Calculated properties

r²SCAN ΔSCF on r²SCAN+rVV10 geometries run on bare RuAl(110), surface Ru atom (bonded to 6 Al and 4 Ru, and to C and Si of the adsorbate; 0.2 Å above the adsorbate-free surface's top heavy atom) beside reacted SiMe3Cl (split into C2H6Si (on Ru), CH3 (on Ru) and Cl (on Al and Ru)), coverage 1.00 per nm² (remark: its lab check passed, but had no case like this; its calibration, in a metal, may not carry over; other products may be lower) finished: core-level Ru 3d5/2 binding energy (from the Fermi level, calibrated to one measured line) = 279.13 eV
HISS + one-dimensional multiphonon theory with HSE06 coupling run on α-Al2O3, C_{i} center, total spin moment of 0 μB in the 0 charge state and 1 μB in the -1 charge state (remark: a lower electronic state was found; depends on where the coupling is taken; such values missed their lab check badly, and real capture can be far faster) finished: direct multiphonon capture cross-section at 300 K (electron capture at charge 0) = 4.7e-21 cm²
DFT-LDA run on polar orthorhombic Hf0.5Zr0.5O2 (space group 29) with cation-site Sc at 6.25% and compensating O vacancies on 1.56% of the O sublattice, unstressed, one Hf15Zr15Sc2O63 SQS, uniform polarization inversion, polar → tetragonal → reversed polar (remark: the same calculation in r2SCAN+rVV10 missed its lab check; real films switch at far lower fields) finished: intrinsic coercive field from the path's steepest slope (forward) = 10.9 MV/cm, intrinsic coercive field from the path's steepest slope (backward) = 10.7 MV/cm
HSE06 (partly with r²SCAN force constants) + T-matrix and Boltzmann transport run on ZnO, Li_{i} center, charge state +1, free-carrier scattering neglected, defect concentration 1 × 10²⁰ cm⁻³ (remark: the same calculation in r2SCAN missed its lab check on dopants that give free carriers; the defect's scattering is probably a little low) finished: mean phonon-defect scattering rate from the force-constant change alone (1.5 THz) = 0.99 ns⁻¹, mean phonon-defect scattering rate from the force-constant change alone (2 THz) = 3.8 ns⁻¹, mean phonon-defect scattering rate from the force-constant change alone (3 THz) = 44 ns⁻¹, mean phonon-defect scattering rate from the force-constant change alone (4 THz) = 60 ns⁻¹